[r2SCAN] LiAl, (110) film, about 11 Å thick, with Cd for the outermost Li (remark: doubtful): density of states within about 0.2 eV of the Fermi energy = 0.299 states/eV per atom
[B3LYP] LaBi2FeO6 in R3: calculated largest energy gap near the Fermi level = 3.401 eV, calculated occupied-unoccupied gap = 3.401 eV, largest local spin magnetic moment μ_spin = 3.934 Bohr magnetons
[PBEsol] TaRu3 in Pm-3m, neutral O_i defect, 32-atom cell, Ta-rich growth conditions: defect formation energy = -1.5 eV
[PBE] Sb2Se2Te, neutral Te_Sb defect (next to 3 Se and 3 Te) in a sheet, supercell of 35 atoms (remark: doubtful): work function φ = 3.9 eV
[SevenNet-0 (machine-learned potential)] B2 CoAl, neutral Co_Al defect, 32-atom cell, Co-rich growth conditions: defect formation energy = 0.4 eV
[PBE] CoNi2Si6 in I4/mmm: unit-cell parameter a = 3.819 Å, c-axis length = 16.19 Å, crystallographic density D_x = 4.848 g/cm³, average nearest-neighbour interatomic distance = 2.325 Å, closest atom–atom distance = 2.321 Å
[PBE] NiRhCuAl in Pmm2, (110) surface, 4.3 Å film: density of states within about 0.2 eV of the Fermi energy = 0.998 states/eV per atom
[PBEsol] Fe4Co in C2/m, (100) surface, 11.4 Å film: work function φ = 4.2 eV
[r2SCAN] NiAs-type CrTe in P63/mmc, (11-20) face, thickness t = 4.0 Å (remark: doubtful: it includes the strain energy of another functional's geometry): specific surface energy = 0.3 J/m^2
[PBE+D3(BJ)] Cu2HgSnS4 in I-42m, Bi substituting for Sn, 1 in 4 (remark: doubtful): total magnetic moment per cell = 0.006 Bohr magnetons, largest local spin magnetic moment μ_spin = 0.001 Bohr magnetons
[r2SCAN] Ag in R-3m, (0001) surface, 7.3 Å film (remark: doubtful: the k-mesh, or the interpolation on it, may be too coarse): work function φ = 4.6 eV [experimental value: Ag (Fm-3m): work function = 4.7 eV (photoelectric)]
[SevenNet-0 (machine-learned potential)] zinc blende ZnO: isotropic shear modulus μ (Hill approximation) = 35.83 GPa, Hill Young's modulus E_H = 98.41 GPa, second-order elastic constant C11 = 150.9 GPa, second-order elastic constant C12 = 118.7 GPa, second-order elastic constant C44 = 60.71 GPa, Voigt-Reuss-Hill Poisson ratio ν_VRH = 0.373 [experimental value: ZnO (P63mc): Young's modulus = 127 GPa (ceramic, 298 K, extrapolated to zero porosity); ZnO (hexagonal, P63mc): Poisson's ratio = 0.358 (polycrystal, 293 K); ZnO (zincite, P63mc): shear modulus = 46.3 GPa (single crystal, 298 K, constant electric field)]